First-principles data

the gas-phase reaction InH2(NEt2) → InH3 + EtN=CHMe was studied in ωB97M(2)//PBE0-D3(BJ) (remark: not checked against measurements), where its enthalpy of activation at 298 K (one step) equals 124.6 kJ mol⁻¹.
the reaction 2 Ru(Me-amd)2(CO)2(g) + 9 SiH2Cl2(g) → Ru2Si3(s) + 6 SiHCl3(g) + 4 CH3NCCH2(g) + 4 HCN(g) + 4 CO(g) + 12 H2(g) (Me-amd: N,N'-dimethylacetamidinate) was studied in ωB97M-V with measured sublimation enthalpies and rev-vdW-DF2's formation energy of the solid (remark: this method missed its lab check), where its Δ$_{r}$H(298 K) equals 9.92 eV.
MoO2Cl2 adsorbed on bare CoSi$_{2}$(111) slab with a Si-Co-Si top trilayer (1.10 nm² cell) was studied in r2SCAN+rVV10 (remark: the adsorbed molecule has a nearly broken bond), where its change in the surface-normal dipole moment per cell on adsorption, positive if its positive end is on the vacuum side equals -0.28 e Å, its adsorbate-induced work function shift equals 0.46 eV, its ZPE correction to E$_{ads}$ equals 0.06 eV and its harmonic ΔS of adsorption at 250 °C and 1 bar equals -209 J/(mol K).
The reaction [C4H10O3P]H* + Hf(NMe2)4 → [C4H10O3P]Hf(NMe2)3* + HNMe2 (Hf(NMe2)4 = tetrakis(dimethylamido)hafnium) at a full inhibitor layer of butylphosphonic acid (bound by BuPO3H2 + OH* → PC4H10O3* + H2O; 3.3 per nm²) on amorphous HfO$_{2}$ with 6.7 OH/nm² (1.19 nm² cell) was studied in HSE06-D3(BJ)//r2SCAN+rVV10 (remark: not checked against measurements; one patch of a glass that a learned potential made; the separated products may be too high), where its reaction energy to the fully separated products, referenced to the separated reactants equals -0.84 eV.
Within rev-vdW-DF2//r2SCAN+rVV10, HF adsorbed on hydroxylated wurtzite ZnO(0001) with 5.6 bridging OH per nm² (coverage 0.92 per nm², reacted: split into F (on Zn) and H (on O), 1 F-H bond opened) (remark: not checked against measurements; the slab has an unscreened polarization field; other products may be lower) is found to have an energy of reactive adsorption from the gas phase, negative for exothermic adsorption of -1.58 eV.
Within HSE, an O vacancy with added F near the interface of amorphous SiO2 on amorphous InGaZnO4 (2.2 Å into the amorphous InGaZnO4 from interface 1) (remark: one site in one model) is found to have a net spin magnetic moment in charge state +1 of 0.00 Bohr magnetons, a nearest-neighbor distance of the F atom, to Ga, charge state +1 of 1.873 angstrom and an atomic charge of F in the intrinsic atomic orbital basis, charge state +1 of -0.57 e.
Within HSE06 on r2SCAN geometries, an O atom (neighbours Ga at 2.03 Å (which has 4 O), In at 2.15 Å (6 O), In at 2.29 Å (5 O), In at 2.37 Å (6 O); 2.38 Å from the defect) at an O vacancy (charge +1; the missing O was bonded to 1 In, 1 Ga and 1 Zn; nearest metals Ga at 1.6 Å, Zn at 1.8 Å, In at 2.0 Å, Zn at 3.4 Å and In at 3.4 Å) in melt-quenched amorphous InGaZnO$_{4}$ (quench rate 3 K/ps) (remark: not checked against measurements; a learned potential made the glass; this form is never the stable one in HSE06) is found to have a ¹⁷O isotropic hfcc of -133 MHz, a principal ¹⁷O hyperfine coupling constant of smallest magnitude of -111 MHz, an intermediate-magnitude principal value of the ¹⁷O hyperfine tensor of -112 MHz and a largest-magnitude principal value of the ¹⁷O hyperfine tensor of -175 MHz.
A single vacancy ($\mathrm{Va_{Co}}$) in face-centered cubic Co was studied in GGA-PBEsol (remark: the same calculation in RPBE missed its lab check), where its elastic dipole P, with P$_{ij}$ = P δ$_{ij}$ (positive for expansion of the host) equals -5.1 eV.
Within HISS, interstitial O in amorphous In-Zn oxide (In:Zn = 1:1) (at a site where it rests at charge 0 as a peroxide ion, with O bonded to Zn at 1.94 Å, In at 2.22 Å, Zn at 2.38 Å, and O bonded to Zn at 1.95 Å, In at 2.28 Å, Zn at 2.47 Å) (remark: a learned potential made the glass; not checked against measurements, and a related check on crystals missed; one site in one model) is found to have an E$_{c}$ − ε(2-/0) of 0.94 eV and an ε(2-/0) − E$_{v}$ of 1.94 eV.
Within rev-vdW-DF2, the elementary step SiH$_{3}$SiH$_{2}$* → SiH$_{3}$* + SiH$_{2}$* over the Si termination of hexagonal MoSi$_{2}$(10$\bar{1}$1) (remark: not checked against measurements; a bond is so stretched that an adsorbate may be little more than its pieces) is found to have a reaction energy E$_{rxn}$, non-interacting separate adsorbates of -0.61 eV.
Within harmonic transition-state theory on RPBE//rev-vdW-DF2, the reaction Al(N(CH3)2)(CH3)* → Al(N(CH3)2)* + CH3* on Al/Sc-terminated Al3Sc(111) is found to have a log10 of the rate constant of the forward reaction in s⁻¹ at 200 °C of 0.7, a log10 of the rate constant of the forward reaction in s⁻¹ at 300 °C of 2.9, a log10 of the rate constant of the forward reaction in s⁻¹ at 400 °C of 4.4 and a log10 of the reverse rate constant in s⁻¹ at 300 °C, per site at unit coverages of 5.5.
Within r2SCAN+rVV10//rev-vdW-DF2, the bond scission of adsorbed Mo(OH) that gives MoO* and H* on molybdenum (111) (remark: this method puts whole depositions too far uphill) is found to have a reaction energy E$_{rxn}$, non-interacting separate adsorbates of -0.50 eV.
Within ωB97M-V//ωB97X-D3(BJ), gaseous ZnFCl (name: chlorofluorozinc) is found to have a zinc 4s content of the orbital containing the added electron in the relaxed negative ion of 59 %, a chlorine 3p content of the orbital containing the added electron in the relaxed negative ion of 12 %, a fluorine 2p content of the orbital containing the added electron in the relaxed negative ion of 7 %, a share of the attached electron's orbital in the relaxed anion not accounted for by the isolated atoms' occupied shells of 19 % and a r$_{rms}$ of the extra electron's orbital in the relaxed anion of 2.0 angstrom.
The reaction Hf(NMe2)4 → C8H23HfN4* + H* (by C-H scission; Hf(NMe2)4 = tetrakis(dimethylamido)hafnium) at a full inhibitor layer of pyrrole (bound by pyrrole → C4H4N* + ½ H2; 4.0 per nm²), less one molecule per cell, on clean (111) facet of Cu (1.48 nm² cell) was studied in r2SCAN+rVV10, where its interatomic distance between the reacting carbon and hydrogen atoms at the transition state equals 1.77 angstrom, its interatomic distance between the reacting hydrogen and copper atoms at the transition state equals 1.77 angstrom and its interatomic distance between the reacting carbon and copper atoms at the transition state equals 3.24 angstrom.
InAs (F-43m) with Sn on 6.25% of the In sites (1.1×10²¹ cm⁻³) (periodic array of neutral dopants, at the undoped r2SCAN+rVV10 lattice, no spin-orbit coupling) was studied in LAK on r2SCAN geometries (remark: not checked against measurements), where its doping-induced valence band edge shift (aligned at the host cores) equals -0.068 eV, its band-unfolding weight of the VBM state equals 99 %, its projection of the VBM state onto Sn equals 1.1 %, its host-core-aligned shift of the conduction band minimum (CBM) with doping equals -0.170 eV, its spectral weight retained by the conduction band edge equals 96 % and its Sn contribution to the conduction band minimum equals 4.8 %.
the surface reaction AlBrI$_{2}$* → AlBrI* + I* on the Al-terminated γ-TiAl(110) surface was studied in RPBE//rev-vdW-DF2 (remark: this method puts whole depositions too far uphill), where its reaction energy E$_{rxn}$, non-interacting separate adsorbates equals -0.11 eV.
Within B2GP-PLYP-D3(BJ)//ωB97X-D3(BJ), the BCl⁺ + PH$_{3}$ + 2e⁻ channel in electron ionization of gas-phase BCl(PH$_{3}$) (remark: not checked against measurements; a ground state's spin is unsure; the neutral has a lower form) is found to have a minimum energy thermochemically required for the reaction at 0 K of 9.78 eV.
A surface Ru atom (bonded to 6 Al and 4 Ru, and to 2 C of the adsorbate; 0.2 Å above the adsorbate-free surface's top heavy atom; one of 2 alike) beside intact adsorbed CpH on clean (110) surface of RuAl (coverage 1.00 per nm²) was studied in r2SCAN on r2SCAN+rVV10 geometries, where its Q$_{Bader}$ of Ru (ground state) equals -1.44 e and its QTAIM charge of Ru in the presence of the core hole, including the hole's charge equals -1.36 e.
Within r2SCAN+rVV10, the reaction HfI4 → HfI3* + I* at a full inhibitor layer of aniline (bound by aniline → C6H6N* + ½ H2; 1.9 per nm²), less one molecule per cell, on bare Ru(0001) (1.57 nm² cell) (remark: other bonds change too) is found to have a q$_{B}$(reacting Ru, TS) from Bader charge analysis of 0.00 e, a q$_{B}$(reacting Hf, TS) from Bader charge analysis of 1.68 e and a q$_{B}$(reacting I, TS) from Bader charge analysis of -0.37 e.
The reaction Si2H6(g) → SiH3* + SiH3* (dissociative adsorption) at the two atoms of one dimer (bare Si and bare Si) on otherwise H-terminated Si$_{0.25}$Ge$_{0.75}$(001)-(2×1), coherently strained to Si (−3.0% strain) (2.36 nm² cell) was studied in r2SCAN+rVV10 (remark: one random arrangement of the alloy), where its d_Si–Si in the final state (FS), shorter of two bonds formed equals 2.33 angstrom and its product Si-Si bond distance (longer of the two bonds formed) equals 2.35 angstrom.
CF$_{2}$ on the bare rhodium (111) surface (coverage 1.01 per nm², intact) was studied in vdW-DF2, where its shortest C_ads–Rh_surf bond distance equals 2.07 angstrom.
Within r²SCAN, an In atom (bonded to 6 O; 3.31 Å from the defect) at an O vacancy holding two H (charge 0; as two H on metals; the missing O was bonded to 4 In; nearest metals In at 2.1 Å, In at 2.2 Å, In at 2.3 Å, In at 2.3 Å and In at 3.4 Å) in amorphous In-Ga-Zn oxide (In:Ga:Zn = 10:1:1) (remark: not checked against measurements; a learned potential made the glass; with the core hole its sign may differ) is found to have an initial-state ΔBE(In 1s) vs. the In mean in the defect-free film of -0.61 eV and an initial-state indium 1s core-electron binding energy minus that of the same atom without the defect of -0.06 eV.
A Zn atom (bonded to 4 O at 1.92 to 2.06 Å; 6.7 Å into the amorphous InGaZnO4 from the interface) in a stack of a-Al$_{2}$O$_{3}$ on a-InGaZnO$_{4}$ was studied in HSE (remark: one small model of the interface), where its ground-state Zn partial charge from intrinsic atomic orbitals equals 1.51 e.
gaseous AlCl2(NEtMe) (name: dichloro(ethylmethylamido)aluminium) was studied in ωB97M-V//ωB97X-D3(BJ), where its N 2p component of the MO emptied upon vertical ionization equals 69 %, its H 1s component of the MO emptied upon vertical ionization equals 13 %, its C 2p component of the MO emptied upon vertical ionization equals 8 %, its Al 3p component of the MO emptied upon vertical ionization equals 4 % and its RMS radius of the vertically ionized orbital equals 1.6 angstrom.
one Cu atom on suspended single-layer 1H-WSe$_{2}$ with one O substituting for Se on the upper side was studied in r2SCAN+rVV10 (remark: not checked against measurements), where its through-sheet diffusion barrier from above, starting at the landing site equals 2.46 eV and its bottom-to-top penetration barrier (E$_{b}$) from the as-landed adsorbed state equals 2.46 eV.
An O atom (bonded to 3 In and 1 Ga; 3.42 Å from the defect) at an O vacancy holding one H (charge +1; as H on metal; the missing O was bonded to 2 In and 2 Zn; nearest metals Zn at 2.0 Å, In at 2.2 Å, In at 2.2 Å, Zn at 2.5 Å and Zn at 3.5 Å) in amorphous 2:1:1 indium-gallium-zinc oxide was studied in HSE06 on r2SCAN geometries (remark: such values missed their lab check; a learned potential made the glass), where its oxygen-17 quadrupolar coupling C_Q equals -3.53 MHz.
monoclinic (P21/c) HfO2 with Zr on 25% of the cation sites, with the dopants filling adjacent cation planes in turn, normal to the polar phase's b axis (stress-free, Hf24Zr8O64 cell) was studied in GGA-PBEsol (remark: not checked against measurements), where its ΔE vs. Pca2_1 equals -58.4 meV per formula unit.
MoH adsorbed on Si-terminated Mo3Si(110) was studied in rev-vdW-DF2, where its net QTAIM charge on the adsorbate equals -0.06 e, its ΔWF on adsorption, 1.35 nm² per adsorbate equals -0.17 eV and its upper end of the adsorbate's harmonic vibrational spectrum equals 1425 cm^-1.
the gas-phase abstraction TiCl4 + H → TiCl3 + HCl was studied in ωB97M-V//ωB97X-D3(BJ) (remark: this method missed its lab check on transition metals' reaction enthalpies), where its enthalpy change from reactants to products at 298 K equals -85.4 kJ mol⁻¹, its reaction Gibbs free energy (T = 100 °C, p = 1 bar) equals -105.9 kJ mol⁻¹, its reaction Gibbs free energy (T = 200 °C, p = 1 bar) equals -110.8 kJ mol⁻¹, its reaction Gibbs free energy (T = 300 °C, p = 1 bar) equals -115.4 kJ mol⁻¹ and its reaction Gibbs free energy (T = 400 °C, p = 1 bar) equals -119.7 kJ mol⁻¹.
HfI4 adsorbed on a full inhibitor layer of acetic acid (bound by AcOH + NH2* → C2H3O2* + NH3; 4.3 per nm²) on a-Si$_{3}$N$_{4}$ with 4.3 NH$_{2}$/nm² and 4.3 NH/nm² (1.16 nm² cell) was studied in rev-vdW-DF2//r2SCAN+rVV10 (remark: not checked against measurements; one patch of a glass that a learned potential made; the slab has a lower form), where its E$_{ads}$ of the molecule (negative = bound) equals -1.05 eV.
the aqueous cleavage of the Si-O bond of SiF2-O in the ring SiF2O(SiH2O)3 (a cluster model of SiO2) by F⁻ (3 further explicit waters, etchant at 1 mol/L, associative path) was studied in LC-ωPBE-D3(BJ)/SMD//B3LYP-D4 (remark: this method missed its lab check; in ωB97M-V/SMD it lies below a neighboring minimum, so is no barrier from that side), where its relative Gibbs energy of TS1 (Si-F formation, 25 °C, separated reactants taken as zero) equals 23.0 kJ mol⁻¹.
Within r²SCAN, an O atom (bonded to 2 In and 1 Zn; 3.19 Å from the defect) at interstitial H (charge +1; as a hydroxyl; nearest metals Zn at 2.4 Å, Zn at 2.5 Å, Zn at 2.6 Å, In at 2.7 Å and Zn at 2.8 Å) in amorphous In-Zn oxide (In:Zn = 1:3) (remark: such values missed their lab check; a learned potential made the glass; includes a lasting rearrangement of the glass; the sign means little, as η is near 1) is found to have an oxygen-17 quadrupolar coupling C_Q of 3.89 MHz and a quadrupole asymmetry parameter η of 0.96.